Simulation summary

* Y-doped layered hexagonal GaN (8.33% of cation sites, layers held flat), epitaxially strained to the (0001) plane of the wurtzite phase at -1% biaxial strain, single Ga44Y4N48 SQS: HSE06 on r2SCAN+rVV10 geometries (remark: this method missed its lab check) calculated electronic band gap (counting any defect levels) 3.2 eV
* restructured, hydroxylated h-La2O3(0001) surface bearing OH, after OH-to-Cl exchange at 2.5 sites per nm², A = 1.20 nm² per surface cell: RPBE//r2SCAN+rVV10 vacuum potential energy step change from the unmodified surface, relative to the deep-slab potential 1.23 eV
* scandium trialuminide (Pm-3m, #221), isolated [100] nanowire with a diameter of 0.65 nm, made, 8 atoms per unit cell, composition Al6Sc2, T = 300 K, transport along the wire axis: PBEsol on rescaled r2SCAN geometries (remark: not checked against measurements) ballistic conductance 3.73 G₀, G_ballistic/A 0.872 ×10¹⁵ S/m², bulk-normalized ballistic conductance per area 1.49, conductivity normalised by its bulk value at the same constant τ 0.747
* amorphous InGaZnO4 (cooled at 270 K/ps), O atom (neighbours Ga at 1.99 Å (which has 5 O), In at 2.06 Å (4 O), In at 2.07 Å (5 O); 3.16 Å from the defect) at an O vacancy (charge 0; the missing O was bonded to 2 In, 1 Ga and 1 Zn; nearest metals Zn at 1.8 Å, In at 1.9 Å, In at 2.7 Å, Ga at 3.3 Å and Ga at 3.5 Å): LAK ΔSCF on r2SCAN geometries (remark: not checked against measurements; a learned potential made the glass; includes a lasting rearrangement of the glass) O 1s binding energy relative to the average for oxygen in the defect-free film -0.08 eV
* one Ca atom on free-standing monolayer 1H-MoS2 with one Mo vacancy: r2SCAN+rVV10 (remark: not checked against measurements; assumes that the spin changes freely; leaving the opening costs more) Eb for penetration through the sheet, from the most stable site 1.73 eV
* the reaction CH2CHCHCH* → CH2CHCCH* + H* on Ru(10-15): RPBE//rev-vdW-DF2 (remark: not checked against measurements) reaction energy with each species adsorbed separately -0.43 eV
* step in which adsorbed MoOCl3 and adsorbed Zn react to give adsorbed MoOCl2 and adsorbed ZnCl on Mo(110): r2SCAN+rVV10//rev-vdW-DF2 (remark: this method puts whole depositions too far uphill) reaction energy with each species adsorbed separately 0.35 eV
* CoSi2 (Fm-3m), slip by 1/2[1-10] on (111), between atomic planes 1.49 Å apart, under 2% compressive biaxial strain in the plane: PBEsol on r2SCAN geometries (remark: not checked against measurements) unstable stacking fault energy γ_usf with in-plane relaxation also allowed 1626 mJ/m²
* 3C-silicon carbide (F-43m, #216), beryllium incorporated on the silicon sublattice, global-minimum configuration found for each charge state: DD-r2SCAN (remark: not checked against measurements) lowest principal value of the defect elastic dipole, q = -1, Fermi energy at the valence-band maximum (expansion positive) -0.3 eV, elastic dipole P_mid (intermediate eigenvalue, positive for outward expansion of the crystal), charge -1, EF = VBM 0.9 eV, elastic dipole tensor, max. principal value (q = -1, EF at VBM, > 0 for expansion) 0.9 eV
* oxygen vacancy in amorphous In–Ga–Zn–O (In:Ga:Zn = 4:2:3), N = 168 atoms, sample 1, EF − E_CBM = 0, with respect to ½O2: HSE06 (relaxed in HSE06) (remark: a learned potential made the glass; not checked against measurements) lowest defect formation energy over all sites, charge state 0 2.71 eV
* Cu on W's site in free-standing monolayer 2H-WSe2: HSE06 (remark: the spin is unsure; such sites, shapes and spins missed their lab check) total spin moment, charge state +1 4 Bohr magnetons, total spin moment, charge state -2 3 Bohr magnetons
* clean m-HfO2(-111), surface Hf atom (bonded to 5 O, and to Cl of the adsorbate; 0.9 Å below the adsorbate-free surface's top heavy atom; one of 2 alike) beside the adsorbed product of the step HfCl3* → HfCl2* + Cl* (earlier: HfCl4 dissociates at its bond to Cl), θ = 0.76 nm⁻²: HSE06 ΔSCF on r2SCAN+rVV10 geometries (remark: its lab check passed, but had no case like this; its calibration, in a metal, may not carry over; the product may have lower forms; less sure for a transition metal in a compound) Hf 4f7/2 XPS peak position on a binding-energy scale zeroed at the adsorbate-free surface's vacuum level and calibrated with one measured line 21.67 eV